r²SCAN+rVV10 gives Cs₃Sm₃PuS₈ [R3̄m] an electron effective mass of 11.00 m₀.

r²SCAN+U+rVV10 predicts that NaBiMnCl6 [P-31c] has a number of 6s electrons per bismuth atom in filled states of 2.0, a mean energy of the filled bismuth 6s states measured from the valence band edge of -8.95 eV, a number of 6p electrons per bismuth atom in filled states of 1.8, a number of 3d electrons per manganese atom in filled states of 5.2, a mean energy of the filled manganese 3d states measured from the valence band edge of -2.46 eV and a number of 3p electrons per chlorine atom in filled states of 5.6.

DFT (r2SCAN) predicts that RbBa₂Os₃O₁₂ [R3̄m] has a minimum osmium–oxygen bond distance d_min of 1.78 angstrom, a minimum barium–oxygen bond distance d_min of 2.68 angstrom and a minimum rubidium–oxygen bond distance d_min of 2.83 angstrom.

DFT (r2SCAN) predicts that Sc₅Sb₂Te₂ [Cmce] has a N(E_F) of 0.82 per eV per atom.

DFT (r2SCAN) predicts that Sr₂Au₄Zn₃Al [P4̄m2] has a CIE 1976 lightness of 87, a color coordinate a* of 0.00, a yellowness (b*) of 3 and a C* value in CIELAB color space of 3.

DFT (r2SCAN) gives La₆Au₃N₂ [I4/mmm] a number of 2p electrons per nitrogen atom in filled states of 3.9 and a barycentre of the filled part of the N 2p band referenced to the Fermi energy of -3.01 eV.

hybrid DFT (HSE06) gives Fr2LiGdBr6 [Fm-3m] a calculated smallest direct gap of 5.11 eV and a calculated electronic band gap E_g with SOC included of 4.87 eV.

r²SCAN+rVV10 predicts that TaNb₂Te₆ [Cm] has a second-order elastic constant C46 of 16.3 GPa.